Simulation summary

Q: What does r²SCAN give for NiCaGe [#109]?
A: The nearest-neighbour Ni–Ge distance is 2.31 angstrom and the nearest-neighbour Ca–Ni distance is 2.97 angstrom.

Task: estimate the r²SCAN result for FeMnCr$_{2}$N [#123].
Answer: nearest-neighbour Fe–N distance 1.93 angstrom, nearest-neighbour Cr–N distance 1.94 angstrom and nearest-neighbour Cr–Mn distance 2.73 angstrom

Task: estimate the r²SCAN result for Pt$_{2}$Rh$_{2}$Re [#139].
Answer: nearest-neighbour Re–Rh distance 2.66 angstrom and minimum Pt–Pt interatomic distance 2.72 angstrom

Q: What does r²SCAN give for AlPt$_{3}$Ca$_{2}$Si$_{4}$ [#115]?
A: The nearest-neighbour Pt–Si distance is 2.40 angstrom, the nearest-neighbour Al–Si distance is 2.54 angstrom and the nearest-neighbour Ca–Si distance is 3.12 angstrom.

Q: What does r²SCAN+rVV10 give for CeP$_{2}$Se$_{6}$ [#84]?
A: The nearest-neighbour P–Se distance is 2.17 angstrom and the nearest-neighbour Ce–Se distance is 2.90 angstrom.

Task: estimate the r²SCAN+U result for RaSrCo2O6 [Amm2].
Answer: nearest-neighbour Co–O distance 1.87 angstrom, nearest-neighbour Sr–O distance 2.81 angstrom and nearest-neighbour Ra–O distance 2.82 angstrom

Q: What does r²SCAN give for Mn$_{3}$NiNa$_{4}$S$_{8}$ [#166]?
A: The nearest-neighbour Mn–S distance is 2.42 angstrom, the nearest-neighbour Ni–S distance is 2.45 angstrom and the nearest-neighbour Na–S distance is 2.78 angstrom.

Task: estimate the r²SCAN result for IrRhV$_{2}$ [#65].
Answer: nearest-neighbour V–Ir distance 2.53 angstrom, minimum V–V interatomic distance 2.58 angstrom and nearest-neighbour V–Rh distance 2.62 angstrom

Task: estimate the r²SCAN result for Ga$_{3}$Os [#136].
Answer: nearest-neighbour Os–Ga distance 2.43 angstrom

Task: estimate the r²SCAN result for NpAg$_{2}$CaS$_{4}$ [#119].
Answer: nearest-neighbour Np–S distance 2.67 angstrom, nearest-neighbour Ag–S distance 2.73 angstrom and nearest-neighbour Ca–S distance 2.74 angstrom

Task: estimate the r²SCAN+rVV10 result for C$_{10}$H$_{22}$Cl$_{4}$N$_{2}$Pt [#14].
Answer: nearest-neighbour N–H distance 1.03 angstrom, nearest-neighbour H–C distance 1.09 angstrom and nearest-neighbour Pt–Cl distance 2.31 angstrom

Q: What does r²SCAN give for SrY3Ir8 [R3m]?
A: The minimum Ir–Ir interatomic distance is 2.65 angstrom, the nearest-neighbour Y–Ir distance is 3.10 angstrom and the nearest-neighbour Sr–Ir distance is 3.14 angstrom.